First-principles data

According to r2SCAN+rVV10, Mg3In2F8 [C2/m] has a layer thickness between outermost atomic planes of 5.10 Å, a repeat distance per layer in the bulk of 6.82 Å and a shortest interatomic distance between layers of 3.46 Å.
At the r2SCAN+rVV10 level, C4H10CuIN2 [C2/m] shows a layer thickness between outermost atomic planes of 4.53 Å, a repeat distance per layer in the bulk of 4.80 Å and a shortest interatomic distance between layers of 2.24 Å.